DFT results

1. reaction CoH(PF3)4(g) + 2 SiH3CH3(g) → CoSi2(s) + 4 PF3(g) + 5/2 H2(g) + 2 CH4(g): rev-vdW-DF2 (remark: this method missed its lab check, putting depositions too far uphill) electronic reaction energy -0.19 eV, reaction free energy with each gas at 1 bar (200 °C) -3.94 eV, reaction free energy with each gas at 1 bar (300 °C) -4.66 eV, reaction free energy with each gas at 1 bar (400 °C) -5.38 eV
2. the reaction Mo((CH3)3CN)2(N(CH3)2)2(g) + 5 SiHCl3(g) → MoSi2(s) + 3 SiCl4(g) + 2 CH3C(CH2)CH3(g) + 4 HCN(g) + 6 H2(g) + 3 HCl(g): rev-vdW-DF2 (remark: this method missed its lab check, putting depositions too far uphill) electronic reaction energy 9.72 eV, reaction free energy with each gas at 1 bar (200 °C) 0.50 eV, reaction free energy with each gas at 1 bar (300 °C) -1.10 eV, reaction free energy with each gas at 1 bar (400 °C) -2.70 eV
3. reaction Sc(Me-amd)Cp2(g) + 15/8 SiH2Cl2(g) → ScSi(s) + 5/2 CpH(g) + 7/8 SiHCl3(g) + 3/2 HCN(g) + 17/8 H2(g) + 1/4 N2(g) + 9/8 HCl(g), Me-amd: N,N'-dimethylacetamidinate: RPBE//rev-vdW-DF2 (remark: this method missed its lab check, putting depositions too far uphill) electronic reaction energy 5.55 eV, reaction free energy with each gas at 1 bar (200 °C) 1.40 eV, reaction free energy with each gas at 1 bar (300 °C) 0.66 eV, reaction free energy with each gas at 1 bar (400 °C) -0.08 eV
4. reaction 1/2 [Cu(iPr-amd)]2(g) + 1/2 [Al(N(CH3)2)3]2(g) → Cu(s) + Al(N(CH3)2)2(iPr-amd)(g) + CH3NCH2(g) + 1/2 H2(g), iPr-amd: N,N'-diisopropylacetamidinate: r2SCAN+rVV10//rev-vdW-DF2 (remark: this method missed its lab check, putting depositions too far uphill) electronic reaction energy 0.54 eV, reaction free energy with each gas at 1 bar (200 °C) -0.99 eV, reaction free energy with each gas at 1 bar (300 °C) -1.26 eV, reaction free energy with each gas at 1 bar (400 °C) -1.54 eV
5. reaction ZrCl4(g) + 13/6 [AlI3]2(g) + 13/2 H2(g) → ZrAl3(s) + 4/3 AlCl3(g) + 13 HI(g): r2SCAN+rVV10//rev-vdW-DF2 (remark: this method missed its lab check, putting depositions too far uphill) electronic reaction energy 14.27 eV, reaction free energy with each gas at 1 bar (200 °C) 10.54 eV, reaction free energy with each gas at 1 bar (300 °C) 9.85 eV, reaction free energy with each gas at 1 bar (400 °C) 9.19 eV
6. the reaction Co(iPr-amd)2(g) + 2 Al(CH3)3(g) → Co(s) + 2 Al(iPr-amd)(CH3)2(g) + 1/2 CH3CH2CH3(g) + 1/2 CH4(g), iPr-amd: N,N'-diisopropylacetamidinate: rev-vdW-DF2 (remark: this method missed its lab check, putting depositions too far uphill) electronic reaction energy -5.26 eV, reaction free energy with each gas at 1 bar (200 °C) -4.88 eV, reaction free energy with each gas at 1 bar (300 °C) -4.83 eV, reaction free energy with each gas at 1 bar (400 °C) -4.77 eV
7. reaction Pt(CH3)2(cod)(g) + 5/2 chd(g) → Pt(s) + 7/2 C6H6(g) + C2H4(g) + C2H2(g) + 11/2 H2(g), chd: 1,3-cyclohexadiene, cod: 1,5-cyclooctadiene: rev-vdW-DF2 (remark: this method missed its lab check, putting depositions too far uphill) electronic reaction energy 2.83 eV, reaction free energy with each gas at 1 bar (200 °C) -3.16 eV, reaction free energy with each gas at 1 bar (300 °C) -4.15 eV, reaction free energy with each gas at 1 bar (400 °C) -5.15 eV
8. the reaction Rh(CH2CHCH2)3(g) + 3/4 (CH3)3CNH2(g) → Rh(s) + 45/16 CH3C(CH2)CH3(g) + 3/4 HCN(g): rev-vdW-DF2 (remark: this method missed its lab check, putting depositions too far uphill) electronic reaction energy -0.72 eV, reaction free energy with each gas at 1 bar (200 °C) -2.39 eV, reaction free energy with each gas at 1 bar (300 °C) -2.72 eV, reaction free energy with each gas at 1 bar (400 °C) -3.04 eV
9. the reaction 2 Ni(acac)2(g) + 7 AlI3(g) + 13/2 H2(g) → Ni2Al3(s) + 4 Al(acac)I2(g) + 13 HI(g), acac: acetylacetonate: optB88-vdW//rev-vdW-DF2 (remark: this method missed its lab check, putting depositions too far uphill) electronic reaction energy -0.07 eV, reaction free energy with each gas at 1 bar (200 °C) -1.16 eV, reaction free energy with each gas at 1 bar (300 °C) -1.35 eV, reaction free energy with each gas at 1 bar (400 °C) -1.53 eV
10. deposition of solid W from WBr5 vapor and 5/2 equiv of gaseous BH3 with 5/2 BHBr2 and 5/2 H2 as gaseous byproducts: rev-vdW-DF2 (remark: this method missed its lab check, putting depositions too far uphill) electronic reaction energy -2.99 eV, reaction free energy with each gas at 1 bar (200 °C) -3.94 eV, reaction free energy with each gas at 1 bar (300 °C) -4.10 eV, reaction free energy with each gas at 1 bar (400 °C) -4.26 eV
11. reaction MoO2I2(g) + 4 CH3OH(g) → Mo(s) + 4 HCHO(g) + 2 H2(g) + I2(g) + 2 H2O(g): rev-vdW-DF2 (remark: this method missed its lab check, putting depositions too far uphill) electronic reaction energy 5.25 eV, reaction free energy with each gas at 1 bar (200 °C) 2.10 eV, reaction free energy with each gas at 1 bar (300 °C) 1.60 eV, reaction free energy with each gas at 1 bar (400 °C) 1.09 eV
12. reaction Hf(N(CH3)2)4(g) + 2 SiH4(g) → HfSi2(s) + 4 CH3NCH2(g) + 6 H2(g): RPBE//rev-vdW-DF2 (remark: this method missed its lab check, putting depositions too far uphill) electronic reaction energy 4.16 eV, reaction free energy with each gas at 1 bar (200 °C) -0.87 eV, reaction free energy with each gas at 1 bar (300 °C) -1.76 eV, reaction free energy with each gas at 1 bar (400 °C) -2.65 eV
13. the reaction 5/2 Zr(N(CH3)2)4(g) + 2 AlCl3(g) → ZrAl2(s) + 3/2 ZrCl4(g) + 10 CH3NCH2(g) + 5 H2(g): r2SCAN+rVV10//rev-vdW-DF2 (remark: this method missed its lab check, putting depositions too far uphill) electronic reaction energy 13.66 eV, reaction free energy with each gas at 1 bar (200 °C) 4.11 eV, reaction free energy with each gas at 1 bar (300 °C) 2.46 eV, reaction free energy with each gas at 1 bar (400 °C) 0.80 eV
14. reaction Ir(CH2CHCH2)(CO)3(g) + 19/2 O3(g) → Ir(s) + 6 CO2(g) + 2 H2(g) + 19/2 O2(g) + 1/2 H2O(g): rev-vdW-DF2 (remark: this method missed its lab check, putting depositions too far uphill) electronic reaction energy -33.31 eV, reaction free energy with each gas at 1 bar (200 °C) -38.03 eV, reaction free energy with each gas at 1 bar (300 °C) -38.98 eV, reaction free energy with each gas at 1 bar (400 °C) -39.92 eV